First-principles data

HSE06 on r²SCAN geometries run on amorphous indium gallium zinc oxide with an atomic ratio of In:Ga:Zn = 10:1:1, O atom (bonded to 3 In; 3.38 Å from the defect) at an O vacancy (charge +2; the missing O was bonded to 4 In; nearest metals In at 2.1 Å, In at 2.4 Å, In at 2.4 Å, In at 2.7 Å and In at 3.6 Å) (remark: such values missed their lab check; a learned potential made the glass) finished: quadrupole coupling C_Q of ¹⁷O = 6.03 MHz
HSE06 on r²SCAN geometries run on amorphous ternary oxide containing gallium and zinc in a mole ratio of 1 to 1, O atom (bonded to 2 Ga and 1 Zn at 1.84 to 2.03 Å), no defects, quench #5 (remark: such values missed their lab check; a learned potential made the glass) finished: quadrupole coupling C_Q of ¹⁷O = 4.48 MHz